We ran HSE12+SOC on Nb5Mn (Cmmm) (remark: doubtful: it relaxed to a cell whose proportions differ from the given one's by over 8%) and found that its density of electronic states g(E) within roughly 0.2 eV on either side of the Fermi level is 0.677 states/eV per atom.
When Na2PtI6 (R-3) (-3% uniaxial strain along [11-20]) is calculated with HSEsol, the theoretical direct band gap is 2.015 eV.
We ran MACE-MPA-0 (machine-learned potential) on Ta4WRu3 (P4/mmm) and found that its bulk modulus B is 239 GPa.
We ran r²SCAN on Ag7Sn (Fm-3m) (+0.5% biaxial strain in the (111) plane) and found that its theoretical energy gap is 0.00 eV.
We ran PBEsol on Sc2GeSe4 (C2/m) (remark: without LO-TO splitting) and found that its highest-frequency Γ mode without LO–TO splitting is 275 cm-1.
When Mo8Al3B (P422) is calculated with LDA, the mean atomic volume is 14.1 Å³ per atom.
We ran HSE06 on CaMg5As4 (P-3m1) and found that its theoretical direct band gap is 1.959 eV.
We ran PBEsol+SOC on Pd3Se2 (R32) (at 10 GPa) and found that its theoretical energy gap is 0.00 eV.
When CuCrO2 (Cmcm) is calculated with PBEsol+DMFT, the largest screened d-shell local moment in the paramagnetic phase is 2.893 μB and the largest instantaneous d-shell magnetic moment is 3.042 μB.
We ran PBEsol on Sr2CuGa3 (P-6m2) and found that its electrical resistivity at 300 K is 38.3 uOhm cm.
We ran MACE-MPA-0 (machine-learned potential) on InGa2P2Sb (Cm) and found that its Debye characteristic temperature from elastic data is 266.7 K.
We ran SG4 on Ti2RuRh (Fm-3m) and found that its density of electronic states g(E) within roughly 0.2 eV on either side of the Fermi level is 0.912 states/eV per atom and its mean Fermi velocity ⟨vF⟩ is 3.271 10⁵ m/s.
When Ge2ZrTiO8 (Imm2) (on the lattice of Hf2ZrTiO8) is calculated with HSE06, the theoretical direct band gap is 2.697 eV.
We ran HSE06 on CsZn4P2As (P4/mmm) (on the lattice of CsCd4P2As) (remark: without LO-TO splitting) and found that its highest-frequency Γ mode without LO–TO splitting is 250 cm-1.
We ran r²SCAN on LiAlTe2 (I4/mcm) and found that its mean atomic volume is 27.6 Å³ per atom.
When CuScSiTe4 (I-4) is calculated with LDA, the harmonic mean of the directional hole effective masses is 1.331 m_0.
We ran PBEsol on Sr2CaSb2 (Cmc21) and found that its harmonic mean of the directional hole effective masses is 0.452 m_0, its G_VRH is 12.59 GPa, its Young's modulus (Voigt–Reuss–Hill average) is 31.92 GPa, its VRH Poisson's ratio is 0.268 and its longitudinal wave speed cL in a polycrystal is 3.063 km/s.
We ran PBEsol on Fr2TlInCl6 (Fm-3m) (remark: without LO-TO splitting) and found that its highest-frequency Γ mode without LO–TO splitting is 273 cm-1.
When Sr4Au4InAg3 (P1) is calculated with r²SCAN, the formation energy from the elements is -0.59 eV per atom.
We ran r2SCANh+SOC on Hg2MgSeTe2 (Imm2) (at 3 GPa) and found that its theoretical energy gap is 0.75 eV.
We ran PBEsol on Ca2Au3Ga (Pmm2) and found that its bulk modulus B is 65 GPa.
We ran optB88-vdW on LaSc3InN5 (Imm2) (remark: doubtful: it includes the strain energy of another functional's geometry) and found that its formation energy from the elements is -1.52 eV per atom.
When Na2TaBiO6 (R3) is calculated with r²SCAN, the average electron effective mass is 0.45 m_0.
We ran r²SCAN on Ge2Sn3 (R3m) (+4.5% biaxial strain in the (0001) plane, other dimensions held) and found that its lowest ω_opt(Γ) (< 0 if imaginary) is 31.29 cm-1.